Computed values

ordered AlP₀.₅Sb₀.₅ (P4/mmm) | PBE | volume: 20.3 Å³ per atom
wurtzite Si₀.₅Ge₀.₅ (P6₃mc), +4.5% biaxial strain in the (0001) plane, other dimensions held | GFN1-xTB (tight binding) | mean electron mass: 0.14 electron masses